Calculations on CsInI2 (P-3m1) with PBEsol (remark: doubtful: it includes the strain energy of another functional's geometry) yield a formation energy from the elements of -1.08 eV atom⁻¹. With r2SCAN, we obtain for HfIr3CoRh2As4 (Pm) (remark: doubtful: it includes the strain energy of another functional's geometry) a formation energy from the elements of -0.35 eV atom⁻¹. With LDA, we obtain for Mo2SSe3 (C2/m) a formation energy from the elements of -0.81 eV atom⁻¹. Calculations on NaCl-type SrTe with PBE yield a formation energy from the elements of -1.74 eV atom⁻¹. Calculations on ScAl2GaO6 (Cm) with PBEsol yield a formation energy from the elements of -2.82 eV atom⁻¹. Calculations on Ga3Al2P4As (Imm2) with SevenNet-l3i5 (machine-learned potential) yield a formation energy from the elements of -0.50 eV atom⁻¹. Calculations on PtNiSi2 (Pmc21) with LDA (remark: doubtful: it includes the strain energy of another functional's geometry) yield a formation energy from the elements of -0.62 eV atom⁻¹. With SevenNet-l3i5 (machine-learned potential), we obtain for a sheet of Cr2Si2Te5S a formation energy from the elements of -0.26 eV atom⁻¹. With LDA, we obtain for AlInGa2S6 (R3) a formation energy from the elements of -0.81 eV atom⁻¹. With r2SCAN, we obtain for Sc3In2N5 (I4/mmm) (remark: doubtful: it includes the strain energy of another functional's geometry) a formation energy from the elements of -1.26 eV atom⁻¹. With PET-OMat-S+D3(BJ) (machine-learned potential), we obtain for 1T-HfSe2 (P-3m1) a formation energy from the elements of -1.34 eV atom⁻¹. With LDA, we obtain for Ti3Cu2Al (Pmmn) a formation energy from the elements of -0.21 eV atom⁻¹. With PBE, we obtain for AlIn5P2As3Sb (Cm) (remark: doubtful: it includes the strain energy of another functional's geometry) a formation energy from the elements of -0.24 eV atom⁻¹. Calculations on Ga2NAs (P3m1) with PW91 (remark: doubtful: it includes the strain energy of another functional's geometry) yield a formation energy from the elements of -0.11 eV atom⁻¹. Calculations on Bi3SbTe6 (Pm) with PET-OMat-S+D3(BJ) (machine-learned potential) yield a formation energy from the elements of -0.20 eV atom⁻¹. Calculations on a sheet of TiSnSe4 (P2/m) (1 layer) with r2SCAN (remark: doubtful: it includes the strain energy of another functional's geometry) yield a formation energy from the elements of -0.77 eV atom⁻¹.